Computed values

Calculations on ordered Ba0.5Ca0.5Ta0.5Nb0.5O3 in F-43m with rSCAN yield a near-Fermi-level density of states (DOS, window half-width ≈ 0.2 eV) of 0.264 states/eV per atom.